| compound | space group | system | method | remark | surface energy [J/m2] |
|---|---|---|---|---|---|
| AgCo2NiF8 | Cmmm | (100) surface, 9.9 Å film | GGA-PBEsol | not the ground state | 0.68 |